Relaxed structures from a DFT study of these cases:
- an O vacancy with added S near the interface of orthorhombic Hf0.5Zr0.5O2(100) on amorphous SiO2
- an O vacancy near the interface of orthorhombic Hf0.5Zr0.5O2(100) on amorphous SiO2

They can include metastable forms and reference structures, such as a clean host or a free molecule. Learned potentials proposed many of the starting structures, and made any amorphous part.

A periodic cell (Hf25O173SSi37Zr25, charge +2), relaxed in HSE06:
261
Lattice="11.3069 0 0 0.0483 11.343 0 0 0 25.8547" pbc="T T T"
O 9.686 7.981 0.022
O 11.202 10.257 0.058
O 6.749 1.058 0.164
O 2.881 6.005 0.168
O 4.956 7.647 0.228
O 9.315 1.875 0.283
O 0.336 6.77 0.335
O 7.266 8.84 0.26
O 4.903 4.125 0.411
O 2.456 10.92 0.393
Zr 9.121 4.109 0.937
Hf 1.094 4.963 0.935
Zr 2.424 1.824 0.953
Hf 3.558 9.278 1.039
Zr 11.292 8.588 1.195
Zr 4.649 5.838 1.28
Zr 6.832 10.687 1.267
Hf 10.464 0.591 1.431
Hf 5.923 2.769 1.35
Hf 8.227 7.389 1.397
O 4.248 1.61 1.802
O 10.914 3.704 1.849
O 8.791 10.734 1.757
O 6.588 6.197 1.877
O 1.856 8.456 1.898
O 7.692 3.318 2.427
O 5.327 10.09 2.413
O 0.927 1.083 2.475
O 2.022 3.395 2.455
O 8.889 5.598 2.59
O 9.908 7.92 2.561
O 6.489 1.015 2.738
O 3.221 5.579 2.658
O 4.159 7.913 2.652
O 11.03 10.22 2.694
O 0.714 6.14 2.947
O 5.3 4.022 3.012
O 7.49 8.674 2.97
O 9.796 1.619 3.111
O 3.018 10.744 3.057
Zr 4.601 0.504 3.602
Zr 0.261 2.836 3.602
Zr 7.056 5.102 3.63
Zr 2.421 7.316 3.592
Zr 9.262 9.685 3.704
Hf 5.647 8.585 3.943
Hf 7.956 1.8 4
Hf 3.43 4.064 3.998
Hf 10.305 6.29 3.999
Hf 1.255 10.874 3.976
O 3.511 1.976 4.49
O 10.351 4.232 4.534
O 5.841 6.527 4.481
O 1.262 8.786 4.511
O 8.106 11.095 4.536
O 9.579 8.081 5.049
O 5.068 10.333 5.03
O 0.513 1.274 5.054
O 7.31 3.543 5.055
O 2.76 5.802 5.112
O 1.681 3.54 5.232
O 8.473 5.812 5.22
O 6.186 1.28 5.327
O 3.955 8.069 5.257
O 10.714 10.367 5.271
O 4.698 4.255 5.71
O 0.182 6.518 5.723
O 6.973 8.817 5.668
O 2.465 11.08 5.736
O 9.177 2.011 5.763
Zr 4.582 6.329 6.242
Zr 0.085 8.614 6.239
Zr 2.311 1.788 6.264
Zr 9.12 4.066 6.264
Zr 6.855 10.873 6.26
Hf 10.37 0.613 6.593
Hf 5.869 2.866 6.621
Hf 1.37 5.123 6.632
Hf 8.119 7.415 6.554
Hf 3.648 9.665 6.588
O 6.425 6.241 7.123
O 1.934 8.525 7.12
O 4.127 1.772 7.213
O 10.938 3.987 7.199
O 8.68 10.83 7.178
O 0.82 1.13 7.644
O 9.886 7.955 7.626
O 5.397 10.228 7.646
O 7.629 3.436 7.709
O 3.157 5.64 7.671
O 8.78 5.677 7.842
O 11.054 10.206 7.824
O 1.984 3.381 7.92
O 4.278 7.973 7.867
O 6.514 1.151 7.957
O 0.77 6.274 8.348
O 7.516 8.559 8.322
O 9.765 1.765 8.436
O 5.285 3.951 8.415
O 3.053 10.812 8.373
Zr 2.514 7.426 8.825
Zr 9.23 9.711 8.835
Zr 4.727 0.611 8.926
Zr 0.175 2.854 8.917
Zr 6.947 5.234 8.887
Hf 10.203 6.414 9.135
Hf 1.208 10.861 9.156
Hf 7.889 1.964 9.287
Hf 3.477 3.978 9.268
Hf 5.704 8.691 9.267
O 1.266 8.793 9.644
O 5.687 6.599 9.71
O 10.447 4.39 9.907
O 3.532 1.92 9.993
O 8.316 11.304 9.952
O 0.567 1.222 10.221
O 2.751 5.772 10.199
O 9.606 8.129 10.202
O 5.159 10.446 10.238
O 10.709 10.344 10.347
O 7.311 3.735 10.401
O 8.439 5.967 10.4
O 6.205 1.457 10.605
O 1.656 3.473 10.563
O 3.874 8.158 10.588
O 7.013 8.955 10.927
O 4.644 4.287 11.046
O 0.048 6.58 11.008
O 9.136 2.271 11.104
O 2.313 10.87 11.143
Zr 4.463 6.364 11.444
Zr 0.151 8.634 11.353
Hf 9.791 0.437 11.479
Zr 2.197 1.538 11.55
Zr 9.067 4.312 11.502
Hf 1.267 5.16 11.55
Zr 6.684 10.96 11.663
Hf 8.221 7.59 11.814
Hf 5.976 3.05 12.069
O 6.395 6.366 12.147
Hf 3.352 9.476 12.309
O 1.749 8.329 12.353
O 8.431 11.03 12.549
O 10.948 4.069 12.554
O 2.696 5.931 12.787
O 9.882 8.411 12.814
O 3.505 1.102 12.99
O 8.841 5.873 12.989
O 11.012 10.507 12.976
O 6.112 1.268 13.112
O 5.129 10.421 13.073
O 7.547 3.846 13.194
O 4.594 7.639 13.22
S 0.173 0.761 13.327
O 1.921 3.401 13.335
O 4.639 3.463 13.527
O 7.272 8.284 13.513
Si 6.118 7.204 13.577
Si 4.809 0.543 13.792
Si 0.432 3.929 13.956
Si 7.885 5.181 14.144
Si 10.285 9.367 14.056
O 2.734 9.868 14.191
Si 3.303 3.531 14.365
O 0.752 5.472 14.354
Si 2.296 6.091 14.399
O 6.544 6.007 14.616
O 0.284 8.823 14.778
O 11.171 2.858 14.94
O 3.187 4.965 15.11
O 2.403 7.45 15.194
Si 1.853 8.983 15.191
O 9.171 9.671 15.158
O 4.782 0.702 15.41
O 2.926 2.418 15.47
O 8.802 5.032 15.461
O 0.39 0.391 16.092
Si 11.114 1.879 16.253
Si 4.139 1.858 16.391
O 9.538 7.413 16.442
O 5.097 3.168 16.541
O 9.543 1.73 16.562
Si 9.205 8.993 16.667
O 1.758 9.585 16.697
Si 9.424 5.829 16.755
O 10.811 5.076 17.12
Si 0.556 10.547 17.211
O 7.51 3.134 17.349
O 0.585 2.715 17.385
O 7.782 9.17 17.446
O 10.45 9.742 17.396
Si 6.043 3.615 17.779
O 3.68 1.424 17.879
Si 8.72 2.228 17.862
O 8.588 5.634 18.092
Si 11.089 3.871 18.192
O 6.07 5.19 18.173
O 8.146 0.948 18.637
O 0.89 11.329 18.577
O 9.739 3.144 18.736
Si 7.063 8.951 18.921
Si 7.31 5.85 19.026
O 5.561 2.76 19.055
O 5.451 9.092 19.194
O 7.3 7.419 19.326
Si 4.248 1.871 19.358
O 0.679 4.366 19.397
O 1.31 6.923 19.726
O 7.781 10.007 19.904
Si 8.455 0.101 19.976
Si 0.31 10.944 20.038
O 4.694 0.555 20.148
O 0.523 9.365 20.116
O 10.069 11.261 20.134
O 3.292 2.691 20.39
O 7.466 5.082 20.428
Si 1.188 5.469 20.422
O 3.075 8.784 20.434
Si 1.555 8.258 20.611
Si 4.681 8.829 20.622
O 2.649 5.121 20.971
O 0.991 0.43 21.188
O 7.969 0.959 21.225
O 5.093 4.356 21.235
Si 3.579 3.915 21.449
O 5.171 7.471 21.358
Si 4.696 0.189 21.729
Si 6.594 4.637 21.712
O 0.189 5.551 21.692
O 5.077 9.965 21.71
O 1.095 7.958 22.139
O 7.244 3.292 22.299
O 3.277 0.444 22.399
Si 7.247 1.695 22.428
O 5.757 1.088 22.546
Si 1.705 0.648 22.597
O 6.506 5.802 22.834
Si 0.458 6.644 22.857
Si 5.463 7.04 22.891
O 3.375 3.657 23.042
O 1.393 2.118 23.195
O 4.096 6.687 23.665
O 10.403 6.785 23.705
O 6.171 8.235 23.748
O 1.255 10.903 23.7
O 8.098 1.395 23.779
O 1.612 6.213 23.887
Si 2.516 2.842 24.146
Si 2.835 6.939 24.67
O 3.319 1.736 24.994
O 2.667 8.466 25.18
Si 7.94 1.894 25.278
Si 10.192 6.439 25.283
Si 5.89 8.677 25.252
Si 1.15 11.088 25.279
O 1.877 3.569 25.508
O 10.685 4.791 25.533
O 7.452 3.393 25.651
O 5.218 10.098 25.651
O 0.599 1.209 25.807
O 8.649 5.889 25.836

A periodic cell (Hf25O173SSi37Zr25, charge +1, net moment 1 μB), relaxed in HSE06:
261
Lattice="11.3069 0 0 0.0483 11.343 0 0 0 25.8547" pbc="T T T"
O 9.685 7.984 0.029
O 11.201 10.255 0.053
O 6.747 1.062 0.164
O 2.879 6.008 0.16
O 4.952 7.653 0.238
O 9.313 1.876 0.274
O 0.339 6.776 0.332
O 7.264 8.844 0.268
O 4.905 4.133 0.406
O 2.45 10.927 0.386
Zr 9.119 4.113 0.94
Hf 1.095 4.968 0.945
Zr 2.418 1.825 0.955
Hf 3.558 9.301 1.07
Zr 11.295 8.591 1.2
Zr 4.647 5.842 1.286
Zr 6.835 10.693 1.273
Hf 10.462 0.594 1.429
Hf 5.918 2.776 1.351
Hf 8.228 7.392 1.406
O 4.248 1.611 1.791
O 10.912 3.705 1.842
O 8.791 10.737 1.753
O 6.586 6.2 1.877
O 1.857 8.455 1.9
O 7.691 3.32 2.423
O 2.018 3.398 2.448
O 5.331 10.085 2.412
O 0.929 1.083 2.461
O 8.887 5.602 2.591
O 9.912 7.921 2.566
O 6.483 1.018 2.737
O 3.213 5.579 2.652
O 4.156 7.913 2.665
O 11.03 10.223 2.689
O 0.711 6.138 2.943
O 5.299 4.03 3.005
O 7.494 8.673 2.973
O 3.021 10.737 3.025
O 9.795 1.623 3.101
Zr 4.602 0.503 3.605
Zr 0.26 2.84 3.605
Zr 7.057 5.106 3.639
Zr 2.421 7.314 3.606
Zr 9.266 9.685 3.713
Hf 7.956 1.803 4.004
Hf 3.432 4.067 4.003
Hf 10.306 6.29 4.009
Hf 5.653 8.581 3.955
Hf 1.26 10.873 3.971
O 3.511 1.979 4.466
O 10.351 4.234 4.526
O 5.844 6.526 4.482
O 1.266 8.79 4.509
O 8.109 11.097 4.527
O 0.516 1.272 5.028
O 5.071 10.332 5.022
O 7.31 3.547 5.053
O 2.762 5.802 5.11
O 9.58 8.084 5.056
O 1.684 3.54 5.226
O 8.478 5.813 5.226
O 6.193 1.282 5.323
O 3.961 8.065 5.268
O 10.719 10.368 5.259
O 4.7 4.255 5.706
O 0.191 6.524 5.717
O 6.977 8.815 5.668
O 2.481 11.082 5.709
O 9.18 2.017 5.75
Zr 0.082 8.62 6.248
Zr 2.314 1.788 6.264
Zr 9.119 4.069 6.279
Zr 4.582 6.327 6.265
Zr 6.855 10.876 6.268
Hf 10.37 0.616 6.587
Hf 5.876 2.866 6.631
Hf 1.37 5.123 6.64
Hf 8.121 7.417 6.576
Hf 3.652 9.667 6.595
O 6.428 6.243 7.128
O 1.927 8.542 7.128
O 4.138 1.766 7.182
O 10.941 3.985 7.182
O 8.681 10.831 7.17
O 0.82 1.13 7.597
O 9.893 7.953 7.638
O 5.403 10.224 7.632
O 7.638 3.431 7.715
O 3.151 5.647 7.668
O 11.054 10.208 7.803
O 1.988 3.383 7.913
O 8.783 5.68 7.85
O 4.268 7.974 7.878
O 6.521 1.153 7.958
O 0.764 6.271 8.344
O 7.518 8.562 8.326
O 9.768 1.754 8.421
O 5.287 3.96 8.405
O 3.06 10.822 8.35
Zr 2.494 7.439 8.849
Zr 9.234 9.727 8.845
Zr 4.734 0.622 8.927
Zr 0.181 2.848 8.917
Zr 6.958 5.219 8.903
Hf 1.217 10.844 9.142
Hf 10.206 6.422 9.165
Hf 7.911 1.93 9.319
Hf 3.479 3.982 9.276
Hf 5.706 8.682 9.276
O 5.701 6.591 9.715
O 1.244 8.793 9.664
O 3.554 1.955 9.941
O 10.428 4.369 9.896
O 8.29 11.273 9.96
O 0.639 1.224 10.132
O 2.755 5.784 10.199
O 9.581 8.147 10.224
O 5.153 10.443 10.213
O 10.704 10.379 10.313
O 7.317 3.711 10.412
O 8.445 5.943 10.41
O 6.193 1.447 10.61
O 1.654 3.497 10.57
O 3.873 8.158 10.588
O 4.637 4.284 11.05
O 0.045 6.58 10.995
O 6.975 8.925 10.955
O 9.152 2.224 11.124
O 2.337 10.877 11.123
Zr 0.088 8.681 11.408
Zr 2.19 1.554 11.532
Zr 9.083 4.268 11.514
Zr 4.46 6.366 11.451
Hf 9.811 0.371 11.591
Hf 1.276 5.19 11.57
Zr 6.658 10.945 11.663
Hf 8.201 7.541 11.832
Hf 5.967 3.043 12.084
O 6.379 6.312 12.167
O 1.73 8.324 12.341
Hf 3.314 9.48 12.299
O 10.961 4.13 12.574
O 8.369 11.011 12.577
O 2.715 5.974 12.789
O 9.871 8.149 12.879
O 10.88 10.282 12.868
O 3.51 1.157 12.973
O 8.801 5.795 12.991
O 6.099 1.266 13.123
O 5.09 10.429 13.069
S 0.263 1.147 13.178
O 7.538 3.777 13.232
O 4.596 7.622 13.234
O 1.95 3.523 13.368
O 7.26 8.232 13.534
O 4.661 3.509 13.554
Si 6.106 7.156 13.598
Si 4.782 0.554 13.785
Si 0.449 4.001 13.979
Si 10.266 9.263 14.008
Si 7.867 5.125 14.164
O 2.693 9.91 14.17
Si 3.321 3.61 14.384
O 0.769 5.555 14.363
Si 2.317 6.156 14.403
O 6.527 5.955 14.636
O 0.262 8.79 14.807
O 11.14 3.04 15.045
O 3.222 5.046 15.13
O 9.141 9.594 15.11
O 2.437 7.513 15.203
Si 1.824 9.023 15.178
O 4.74 0.714 15.407
O 2.926 2.49 15.482
O 8.792 5.024 15.485
O 0.376 0.448 16.027
Si 11.117 1.937 16.244
Si 4.122 1.881 16.386
O 9.539 7.402 16.491
O 9.548 1.76 16.569
O 5.112 3.166 16.556
Si 9.189 8.988 16.633
O 1.732 9.652 16.68
Si 9.421 5.818 16.774
O 10.811 5.078 17.162
Si 0.511 10.607 17.155
O 10.41 9.794 17.349
O 0.593 2.708 17.425
O 7.513 3.124 17.394
O 7.767 9.169 17.429
Si 6.044 3.605 17.803
O 3.657 1.447 17.877
Si 8.738 2.227 17.882
O 8.58 5.608 18.11
Si 11.097 3.867 18.22
O 6.061 5.179 18.201
O 0.754 0.051 18.535
O 8.191 0.927 18.644
O 9.747 3.139 18.772
Si 7.062 8.946 18.904
Si 7.308 5.846 19.038
O 5.552 2.748 19.075
O 5.451 9.085 19.19
O 7.301 7.417 19.318
Si 4.226 1.873 19.359
O 0.687 4.357 19.428
O 1.321 6.921 19.724
O 7.775 9.997 19.899
Si 8.461 0.082 19.989
O 0.576 9.382 20.032
Si 0.308 10.955 20.009
O 4.652 0.545 20.141
O 10.065 11.213 20.212
O 3.284 2.699 20.402
Si 1.194 5.474 20.435
O 7.466 5.097 20.45
O 3.092 8.768 20.456
Si 1.561 8.267 20.591
Si 4.698 8.825 20.626
O 2.655 5.133 20.988
O 1.017 0.424 21.159
O 7.95 0.954 21.22
O 5.094 4.357 21.248
O 5.199 7.473 21.366
Si 3.578 3.92 21.461
Si 4.686 0.187 21.724
Si 6.594 4.641 21.728
O 0.19 5.572 21.7
O 5.096 9.969 21.705
O 1.048 7.999 22.11
O 7.247 3.293 22.304
O 3.274 0.422 22.412
Si 7.237 1.695 22.425
O 5.741 1.104 22.531
Si 1.701 0.643 22.585
O 6.504 5.799 22.857
Si 0.447 6.679 22.853
Si 5.471 7.046 22.904
O 3.371 3.662 23.051
O 1.393 2.118 23.177
O 4.097 6.703 23.668
O 10.396 6.801 23.708
O 1.235 10.908 23.69
O 8.084 1.389 23.777
O 6.176 8.242 23.761
O 1.614 6.265 23.871
Si 2.506 2.84 24.146
Si 2.838 6.963 24.678
O 3.309 1.734 24.989
O 2.673 8.485 25.191
Si 7.936 1.897 25.277
Si 10.191 6.445 25.287
Si 5.885 8.682 25.265
Si 1.145 11.09 25.273
O 1.869 3.572 25.504
O 10.685 4.799 25.531
O 7.452 3.397 25.645
O 5.217 10.105 25.657
O 0.592 1.212 25.796
O 8.648 5.893 25.837

A periodic cell (Hf25O173SSi37Zr25), relaxed in HSE06:
261
Lattice="11.3069 0 0 0.0483 11.343 0 0 0 25.8547" pbc="T T T"
O 9.687 7.985 0.042
O 11.207 10.248 0.054
O 6.75 1.053 0.166
O 2.885 6.003 0.176
O 4.956 7.64 0.239
O 9.316 1.869 0.268
O 0.341 6.775 0.344
O 7.266 8.838 0.265
O 4.908 4.128 0.41
O 2.454 10.924 0.391
Zr 9.12 4.112 0.947
Zr 2.417 1.824 0.965
Hf 1.095 4.967 0.962
Hf 3.562 9.304 1.091
Zr 11.3 8.592 1.214
Zr 4.653 5.834 1.303
Zr 6.841 10.685 1.283
Hf 10.462 0.593 1.437
Hf 5.918 2.771 1.36
Hf 8.229 7.39 1.416
O 4.249 1.603 1.788
O 10.913 3.693 1.841
O 8.796 10.734 1.751
O 6.593 6.195 1.88
O 1.861 8.448 1.905
O 7.695 3.312 2.426
O 2.018 3.395 2.447
O 5.331 10.077 2.414
O 0.934 1.078 2.464
O 8.892 5.597 2.586
O 9.916 7.915 2.575
O 6.482 1.012 2.741
O 3.217 5.572 2.665
O 4.159 7.905 2.666
O 11.031 10.222 2.691
O 0.715 6.125 2.942
O 5.302 4.025 3.004
O 7.496 8.676 2.967
O 3.023 10.726 3.022
O 9.796 1.617 3.103
Zr 4.603 0.496 3.617
Zr 0.262 2.834 3.616
Zr 2.428 7.308 3.622
Zr 7.064 5.099 3.65
Zr 9.274 9.679 3.729
Hf 7.956 1.796 4.018
Hf 3.435 4.061 4.018
Hf 10.311 6.283 4.018
Hf 5.657 8.574 3.964
Hf 1.262 10.868 3.982
O 3.512 1.972 4.46
O 10.351 4.225 4.521
O 5.844 6.519 4.477
O 1.265 8.783 4.505
O 8.109 11.089 4.525
O 0.519 1.268 5.033
O 5.073 10.326 5.024
O 7.309 3.541 5.057
O 2.764 5.796 5.121
O 9.581 8.078 5.059
O 1.69 3.531 5.226
O 8.484 5.805 5.215
O 6.203 1.274 5.329
O 3.961 8.058 5.26
O 10.725 10.363 5.262
O 4.7 4.245 5.706
O 0.196 6.514 5.71
O 6.98 8.807 5.662
O 2.483 11.075 5.705
O 9.182 2.006 5.751
Zr 2.314 1.782 6.282
Zr 9.119 4.059 6.292
Zr 4.583 6.324 6.279
Zr 0.089 8.613 6.262
Zr 6.861 10.868 6.279
Hf 10.376 0.615 6.61
Hf 8.126 7.405 6.582
Hf 3.65 9.659 6.604
Hf 5.867 2.86 6.652
Hf 1.37 5.115 6.653
O 6.434 6.224 7.109
O 1.933 8.53 7.12
O 4.148 1.73 7.163
O 10.948 3.967 7.169
O 8.688 10.822 7.171
O 0.832 1.122 7.607
O 9.902 7.936 7.636
O 5.41 10.214 7.633
O 7.638 3.41 7.718
O 3.154 5.64 7.686
O 8.777 5.668 7.828
O 11.063 10.197 7.799
O 1.992 3.38 7.921
O 4.276 7.96 7.858
O 6.529 1.138 7.97
O 0.763 6.253 8.332
O 7.53 8.557 8.307
O 3.067 10.809 8.345
O 9.775 1.73 8.426
O 5.263 3.952 8.402
Zr 9.252 9.705 8.844
Zr 4.744 0.617 8.935
Zr 0.188 2.857 8.949
Zr 6.954 5.191 8.904
Zr 2.506 7.421 8.871
Hf 10.212 6.376 9.168
Hf 1.228 10.829 9.163
Hf 7.925 1.91 9.345
Hf 3.439 4.035 9.32
Hf 5.715 8.677 9.267
O 5.723 6.587 9.676
O 1.24 8.772 9.651
O 10.31 4.311 9.817
O 3.554 1.972 9.911
O 8.308 11.248 9.977
O 0.646 1.223 10.141
O 2.747 5.819 10.244
O 9.585 8.123 10.217
O 5.161 10.437 10.211
O 10.72 10.349 10.303
O 7.307 3.68 10.417
O 8.425 5.927 10.391
O 3.899 8.175 10.529
O 6.182 1.425 10.623
O 1.634 3.545 10.607
O 6.992 8.92 10.937
O 4.655 4.279 11.041
O 11.32 6.508 10.977
O 9.145 2.172 11.149
O 2.362 10.88 11.091
Zr 4.477 6.386 11.429
Zr 0.091 8.605 11.407
Zr 2.238 1.595 11.477
Zr 9.064 4.237 11.502
Hf 9.819 0.31 11.603
Zr 6.664 10.933 11.668
Hf 1.278 5.269 11.844
Hf 8.216 7.509 11.812
Hf 5.922 3.043 12.127
O 6.387 6.331 12.158
O 1.793 8.233 12.264
Hf 3.335 9.471 12.271
O 10.911 3.983 12.506
O 8.362 11.018 12.6
O 3.019 5.885 12.82
O 10.813 10.13 12.801
O 3.557 1.182 12.92
O 9.889 7.992 12.896
O 8.771 5.749 12.967
O 5.094 10.442 13.067
S 0.356 1.07 13.167
O 6.123 1.27 13.153
O 4.646 7.751 13.16
O 1.97 3.454 13.261
O 7.48 3.771 13.259
O 7.299 8.253 13.509
Si 0.367 3.061 13.584
O 4.627 3.534 13.616
Si 6.116 7.211 13.566
Si 4.79 0.566 13.776
O 0.822 5.873 13.772
Si 10.265 9.147 13.983
O 2.653 9.925 14.106
Si 7.832 5.132 14.156
Si 2.291 6.201 14.313
Si 3.239 3.63 14.386
O 6.504 6.004 14.617
O 0.278 8.756 14.8
O 11.233 3.096 15.102
Si 1.841 9.009 15.141
O 9.157 9.539 15.09
O 2.967 5.008 15.179
O 2.523 7.534 15.169
O 4.722 0.718 15.401
O 2.879 2.46 15.454
O 8.735 5.033 15.492
O 0.369 0.474 16.052
Si 11.124 1.969 16.273
Si 4.084 1.888 16.362
O 5.056 3.188 16.549
O 9.556 7.392 16.507
O 9.541 1.803 16.565
Si 9.208 8.976 16.623
O 1.751 9.663 16.637
Si 9.407 5.806 16.761
Si 0.531 10.603 17.137
O 10.788 5.066 17.169
O 10.425 9.794 17.335
O 7.47 3.133 17.366
O 7.784 9.167 17.426
O 0.565 2.692 17.506
Si 6.005 3.621 17.781
O 3.634 1.451 17.862
Si 8.703 2.251 17.865
O 8.558 5.613 18.1
Si 11.056 3.874 18.245
O 6.034 5.194 18.191
O 0.862 11.34 18.538
O 8.144 0.949 18.624
O 9.69 3.159 18.784
Si 7.066 8.953 18.894
Si 7.288 5.852 19.023
O 5.523 2.766 19.06
O 5.452 9.095 19.184
Si 4.203 1.881 19.339
O 7.29 7.423 19.319
O 0.63 4.374 19.462
O 1.308 6.931 19.742
O 7.776 10.01 19.888
Si 8.451 0.103 19.961
Si 0.306 10.954 20.001
O 4.641 0.555 20.123
O 0.531 9.377 20.093
O 10.063 11.258 20.137
O 3.264 2.698 20.394
O 7.442 5.1 20.436
O 3.08 8.79 20.438
Si 1.173 5.485 20.45
Si 1.554 8.275 20.61
Si 4.688 8.837 20.614
O 2.639 5.131 20.986
O 0.99 0.428 21.166
O 7.961 0.958 21.216
O 5.077 4.352 21.249
O 5.176 7.485 21.364
Si 3.56 3.915 21.457
Si 4.676 0.2 21.706
Si 6.578 4.644 21.717
O 0.185 5.585 21.725
O 5.087 9.982 21.692
O 1.085 7.996 22.14
O 7.242 3.3 22.291
O 3.263 0.436 22.393
Si 7.236 1.7 22.415
O 5.737 1.113 22.509
Si 1.69 0.647 22.586
O 6.492 5.806 22.841
Si 0.459 6.685 22.879
Si 5.457 7.053 22.901
O 3.355 3.657 23.048
O 1.379 2.119 23.181
O 4.091 6.699 23.669
O 10.404 6.818 23.724
O 1.242 10.908 23.694
O 8.073 1.396 23.773
O 6.164 8.246 23.759
O 1.618 6.253 23.897
Si 2.495 2.838 24.152
Si 2.843 6.959 24.697
O 3.3 1.728 24.985
O 2.678 8.483 25.2
Si 7.935 1.893 25.279
Si 10.194 6.448 25.301
Si 5.882 8.677 25.271
Si 1.149 11.087 25.279
O 1.867 3.571 25.509
O 10.687 4.801 25.538
O 7.452 3.393 25.648
O 5.215 10.099 25.664
O 0.594 1.208 25.799
O 8.649 5.893 25.837
